{"formula": "BeCd4S6Zn", "sg": "Cm, monoclinic", "xc": "HSE12s+SOC", "computed minimum direct band gap [eV]": 2.822}
{"formula": "TiSiC2", "sg": "P-4m2", "xc": "LDA", "computed minimum direct band gap [eV]": 0.286}